Calculated properties

IrRuMoSi3 (space group Pmm2, No. 25) | HISS | calculated band gap: 0.00 eV
Rb2PtSe2 (space group Immm), +2.4% biaxial strain in the (100) plane | PET-OMat-S (machine-learned potential) | min. optical phonon freq. at Γ (imag. as negative): 40.19 cm-1